{"compound": "cubic Zn4InSn", "space_group": "F-43m", "method": "DFT-r2SCAN", "reflectance (450 nm) [%]": 93, "reflectance (550 nm) [%]": 93, "reflectance (633 nm) [%]": 93, "reflectance (650 nm) [%]": 93}
{"compound": "Ti2CoPdCu2Al2", "space_group": "P-4m2", "method": "DFT-r2SCAN", "states at the Fermi level per eV per atom of its element (Ti 3d)": 0.92, "states at the Fermi level per eV per atom of its element (Co 3d)": 0.35, "states at the Fermi level per eV per atom of its element (Pd 4d)": 0.13, "states at the Fermi level per eV per atom of its element (Cu 3d)": 0.18, "states at the Fermi level per eV per atom of its element (Al 3p)": 0.24}
{"compound": "orthorhombic Sn4OS3", "space_group": "Pmn21", "method": "r2SCAN+rVV10", "energy above hull [meV/atom]": 118, "cohesive energy [eV/atom]": 3.88, "density [g/cm³]": 4.89, "formation energy with spin-orbit coupling [eV/atom]": -0.629}
{"compound": "Ba3LaSn2O9", "space_group": "P-3m1", "method": "DFT-r2SCAN", "field gradient Vzz (La) [×10²¹ V/m²]": -10.1, "field gradient's asymmetry (La)": 0.00, "quadrupole coupling size (La) [MHz]": 50.2, "highest NQR line (La) [MHz]": 10.8, "field gradient Vzz (Sn) [×10²¹ V/m²]": 2.47, "field gradient's asymmetry (Sn)": 0.00}
{"compound": "hexagonal ZrPtGa", "space_group": "P-62m", "method": "DFT-r2SCAN", "reflectance (450 nm) [%]": 49, "reflectance (550 nm) [%]": 58, "reflectance (633 nm) [%]": 53, "reflectance (650 nm) [%]": 52}
{"compound": "hexagonal Ti2Fe3Al", "space_group": "P63/mmc", "method": "DFT-r2SCAN", "permittivity at 633 nm (ε1)": -1.5, "permittivity at 633 nm (ε2)": 24}
{"compound": "orthorhombic RbBi(SCN)4", "space_group": "P21212", "method": "DFT-r2SCAN", "nearest neighbours (C–N) [Å]": 1.18, "nearest neighbours (C–S) [Å]": 1.60, "nearest neighbours (Bi–N) [Å]": 2.33, "nearest neighbours (Rb–N) [Å]": 3.16}
{"compound": "Na3LaSc2Te6", "space_group": "C2/m", "method": "r2SCAN+rVV10", "energy above hull [meV/atom]": 17, "cohesive energy [eV/atom]": 4.06, "density [g/cm³]": 4.84, "formation energy with spin-orbit coupling [eV/atom]": -1.463}
{"compound": "IrAgZn2", "space_group": "P4/mmm", "system": "193Ir Mössbauer spectrum", "method": "DFT-r2SCAN", "isomer shift against Ir metal (Ir) [mm/s]": -0.98}
{"compound": "monoclinic CuV2(P2O7)2", "space_group": "P21/c", "method": "r2SCAN+U", "quadrupole coupling size (V) [MHz]": 10.0, "highest NQR line (V) [MHz]": 2.13}
{"compound": "C7H8N2", "space_group": "I-4", "method": "r2SCAN+rVV10", "electron density of states mass [m_e]": 8.8, "effective density of conduction states at 300 K [per cm³]": 6.6e+20, "distance to the next conduction band [eV]": 0.05, "hole mass [m_e]": 29, "hole density of states mass [m_e]": 23, "effective density of valence states at 300 K [per cm³]": 2.7e+21}
{"compound": "In6GaSn2", "space_group": "P-3m1", "method": "DFT-r2SCAN", "nearest neighbours (In–Ga) [Å]": 2.76, "nearest neighbours (In–Sn) [Å]": 3.32}
{"compound": "monoclinic CrFe2Pd8", "space_group": "C2/m", "method": "DFT-r2SCAN", "resistivity times mean free path along worst axis [×10⁻¹⁶ Ω m²]": 21.4, "spin polarisation of current [%]": 47}
{"compound": "rhombohedral MoRhPd2", "space_group": "R3m", "method": "DFT-r2SCAN", "states at the Fermi level per eV per atom of its element (Mo 4d)": 0.96, "states at the Fermi level per eV per atom of its element (Rh 4d)": 0.86, "states at the Fermi level per eV per atom of its element (Pd 4d)": 0.67}
{"compound": "Cs2ReClF6", "space_group": "C2/m", "method": "DFT-r2SCAN", "field gradient Vzz (Cs) [×10²¹ V/m²]": -3.28, "field gradient's asymmetry (Cs)": 0.73, "quadrupole coupling size (Cs) [MHz]": 0.272, "highest NQR line (Cs) [MHz]": 0.055, "field gradient Vzz (Re) [×10²¹ V/m²]": -26.2, "field gradient's asymmetry (Re)": 0.06}
{"compound": "trigonal CsSrNpBr6", "space_group": "P-31c", "method": "r2SCAN+U", "quadrupole coupling size (Sr) [MHz]": 8.75, "highest NQR line (Sr) [MHz]": 1.46, "field gradient Vzz (Br) [×10²¹ V/m²]": -5.92, "field gradient's asymmetry (Br)": 0.99, "quadrupole coupling size (Br) [MHz]": 44.2, "highest NQR line (Br) [MHz]": 25.4}
{"compound": "monoclinic NaNO", "space_group": "P21/c", "method": "DFT-r2SCAN", "bulk modulus [GPa]": 45}
{"compound": "NiBi", "space_group": "Cmcm", "method": "DFT-r2SCAN", "quadrupole coupling size (Bi) [MHz]": 124, "highest NQR line (Bi) [MHz]": 20.6}
{"compound": "tetragonal CsBaPuO4", "space_group": "I4mm", "method": "r2SCAN+U", "net moment [μB/atom]": 0.00}
{"compound": "tetragonal MnFeRhGa", "space_group": "P-4m2", "method": "DFT-r2SCAN", "mean Bader basin volume (Mn) [Å³]": 10.8, "mean Bader basin volume (Fe) [Å³]": 12.1, "mean Bader basin volume (Rh) [Å³]": 17.5, "mean Bader basin volume (Ga) [Å³]": 12.6}
{"compound": "orthorhombic MgPdPtAu", "space_group": "Pmmm", "method": "DFT-r2SCAN", "elastic constant (C44) [GPa]": 77.3, "elastic constant (C55) [GPa]": 80.9, "elastic constant (C66) [GPa]": 85.7}
{"compound": "RuIrSb6", "space_group": "C2/m", "system": "99Ru Mössbauer spectrum", "method": "r2SCAN+rVV10", "isomer shift against Ru metal (Ru) [mm/s]": -0.47, "quadrupole coupling (Ru) [mm/s]": 0.31, "field gradient Vzz (Ru) [×10²¹ V/m²]": 4.00, "field gradient's asymmetry (Ru)": 0.14}
{"compound": "tetragonal MnPd2Ag", "space_group": "P4/mmm", "method": "DFT-r2SCAN", "nearest neighbours (Mn–Pd) [Å]": 2.66, "nearest neighbours (Pd–Ag) [Å]": 2.84}
{"compound": "monoclinic LaCuZnFeO6", "space_group": "Pc", "method": "r2SCAN+U", "shear modulus [GPa]": 42.5, "Young's modulus [GPa]": 115, "Poisson ratio": 0.35, "density [g/cm³]": 6.29, "hydrostatic bulk modulus [GPa]": 111, "universal anisotropy index": 2.5}
{"compound": "tetragonal Tl2VCl5F", "space_group": "I4mm", "method": "r2SCAN+U+rVV10", "electron mass (in the ab plane) [m_e]": 6.1, "electron mass (along c) [m_e]": 3.7}
{"compound": "tetragonal Ca2Sc2Sb2P", "space_group": "I4/mmm", "method": "r2SCAN+rVV10", "field gradient Vzz (Ca) [×10²¹ V/m²]": -3.97, "field gradient's asymmetry (Ca)": 0.00, "quadrupole coupling size (Ca) [MHz]": 3.92, "highest NQR line (Ca) [MHz]": 0.839, "field gradient Vzz (Sc) [×10²¹ V/m²]": -9.30, "field gradient's asymmetry (Sc)": 0.26}
{"compound": "hexagonal Mg2Mn12P7", "space_group": "P-6", "method": "DFT-r2SCAN", "electrons per atom (filled shells, Mn 3d)": 5.8, "band centre from the Fermi level (filled shells, Mn 3d) [eV]": -2.74, "electrons per atom (filled shells, P 3p)": 4.1, "band centre from the Fermi level (filled shells, P 3p) [eV]": -5.04}
{"compound": "MgMnSe2", "space_group": "P4/mmm", "method": "DFT-r2SCAN", "net moment [μB/atom]": 0.00}
{"compound": "orthorhombic Ba2MgS3", "space_group": "Pnma", "method": "r2SCAN+rVV10", "hole mass (along c) [m_e]": 1.7, "hole mass (along a) [m_e]": 1.9, "hole mass (along b) [m_e]": 4.8}
{"compound": "trigonal Na2UF6", "space_group": "P321", "method": "DFT-HSE06", "calculated least direct gap [eV]": 3.49}
{"compound": "hexagonal LaInS2", "space_group": "P63/mmc", "method": "r2SCAN+rVV10", "bulk modulus [GPa]": 44}
{"compound": "orthorhombic La3Co2Ge7", "space_group": "Cmmm", "method": "DFT-r2SCAN", "resistivity times mean free path along worst axis [×10⁻¹⁶ Ω m²]": 48.9, "spin polarisation of current [%]": 16}